We ran ωB97M-V/SMD//B3LYP-D4 on the SiH2-Si bond along an edge of a ten-atom silicon cage with H caps, as on Si(100), under aqueous H2O2/HF oxidation (3 more explicit waters, c(etchant) = 1 mol/L, etchant preassembled, oxidation in one step) (remark: this method missed its lab check) and found that its complexation free energy at 25 °C (reactant complex minus separated reactants) is 27.1 kJ/mol, its Gibbs energy barrier ΔG‡ from separated reactants, Si-Si and O-O rupture with 2 Si-O bonds formed and 4 H transfers, 25 °C is 123.5 kJ/mol and its Gibbs free energy of the product complex relative to the separated reactants at 25 °C is -443.6 kJ/mol.

When an In atom (bonded to 6 O; 3.70 Å from the defect) at an O vacancy holding one H (charge +1; as H on metal; the missing O was bonded to 2 Ga and 1 Zn; nearest metals Ga at 1.8 Å, Zn at 1.9 Å, Ga at 2.8 Å, Ga at 3.2 Å and In at 3.5 Å) in amorphous In-Ga-Zn oxide (In:Ga:Zn = 10:1:1) is calculated with r2SCAN (remark: such values missed their lab check, which had only other elements; a learned potential made the glass), the C_Q(¹¹⁵In) is 167 MHz and the asymmetry η_Q of the quadrupole coupling tensor is 0.49.

We ran r2SCAN on an O atom (bonded to 2 In and 2 Zn; to 1 In and 2 Zn without the defect; 3.66 Å from the defect) at interstitial H (charge -1; as a hydroxyl; nearest metals In at 2.4 Å, Zn at 2.5 Å, In at 2.7 Å, In at 2.9 Å and In at 2.9 Å) in a-InZnO (In:Zn = 5:1) (remark: not checked against measurements; a learned potential made the glass; it may ionize in a larger cell; metals trap two of the electrons, and in HSE06 such forms are almost never as stable as charge +1; without the cell's charged background, about 0.2 eV higher per unit of positive charge; with the core hole its sign may differ) and found that its initial-state O 1s core-level binding energy shift relative to the O average in the defect-free film is -0.27 eV and its initial-state O 1s core-level binding energy shift relative to the same atom in the defect-free structure is 0.23 eV.

When the Ca_Y-F_O complex in cubic yttrium(III) oxide (charge -1, spin 1/2, on the Y site with 6 O at a mean 2.28 Å, about C1 symmetry, nucleus: Y with 6 O at 2.24 to 2.38 Å, 3.82 Å from the atom with the most spin) is calculated with PBEsol on HSE06 geometries (remark: hardly checked against measurements for such a metal; the orbital term is left out, and may be large; the isotropic part lacks core polarization), the isotropic hyperfine constant a of yttrium-89 is -25.8 MHz and the ⁸⁹Y uniaxial hyperfine constant (A∥ − a_iso)/2 is -2.46 MHz.

When an O atom (bonded to 2 In and 1 Ga at 1.84 to 2.18 Å) in amorphous In-Ga-Zn oxide (In:Ga:Zn = 1:2:1) (defect-free, quenched sample 8) is calculated with r2SCAN with semicore states (remark: such values missed their lab check; a learned potential made the glass), the ¹⁷O quadrupole coupling constant (C_Q) is 5.16 MHz.

When the B_C-Si_C complex in 4H-carborundum (4H polytype, charge 0, spin 1/2, on the quasi-cubic site of C and the quasi-cubic site of C, about C1 symmetry, nucleus: B with 4 Si at 1.92 to 1.98 Å, part of the defect and with the most spin) is calculated with PBEsol on HSE06 geometries, the a_iso(¹¹B) is 16.1 MHz, the b(¹¹B) (A∥ = a + 2b) is 13.4 MHz, the nuclear quadrupole coupling constant of ¹¹B is 1.21 MHz and the Voronoi atomic spin population ρ is 0.194 electrons.

We ran RPBE//rev-vdW-DF2 on the reaction Al(CH3)2Cl2* → Al(CH3)Cl2* + CH3* on Al-terminated D023-ZrAl3(110) (remark: the saddle is mainly another motion than the bond's breaking; further bonds break past the saddle) and found that its forward activation barrier from the adsorbed reactant is 0.60 eV.

When the band of the bend of OH bonded to Ga and In (mixed with the bend of OH bonded to two Zn; the 3rd highest in wavenumber of 4 such; one mode per cell) at the reacting site after the step O-H* + O-WF5* → (O)2WF4* + HF (earlier: WF6 binds at O-H and loses F as HF) on amorphous InGaZnO4 with 6.9 OH/nm² (simulation cell of 1.2 nm²) is calculated with rev-vdW-DF2 (remark: not checked against measurements; one small patch, and a learned potential made the glass; the product may have lower forms), the IR intensity per cell from the dynamic dipole normal to the surface is 4.5 km/mol.